Formula & System & Functional & Remark & Ground-state partial charge on Ta from Bader analysis [e] & Atoms-in-molecules (AIM) charge on Ta with the core vacancy present and its charge counted [e] & Peak-to-peak variation of the initial-state tantalum 4f7/2 shift among like atoms [eV] \\
\hline
uncovered (110) face of tantalum & surface Ta atom (bonded to 10 Ta, and to Cl of the adsorbate; 0.1 Å above the adsorbate-free surface's top heavy atom; one of 6 alike) beside reacted SiCl4 (split into ClSi (on Ta) and 3 × Cl (on Ta)), surface concentration Γ = 0.81 nm⁻² & r2SCAN on r2SCAN+rVV10 geometries & other products may be lower & 0.06 & -0.62 & 0.20 \\